| Formula | Symmetry | Theory | Result |
|---|---|---|---|
| Ti<sub>11</sub>Si<sub>6</sub>Te<sub>2</sub> | Cmce, No. 64 | r2SCAN meta-GGA | shear modulus 86 GPa; Young's modulus 211 GPa |
| MgCd2BeTe4 | I-4 | r²SCAN+rVV10 | formation energy -0.61 eV per atom |
| orthorhombic Zr<sub>3</sub>N<sub>4</sub> | - | r2SCAN meta-GGA | formation energy -1.81 eV per atom |
| SrCa3SiTe2 | C2 | r²SCAN+rVV10 | shear modulus 23 GPa; Young's modulus 57 GPa |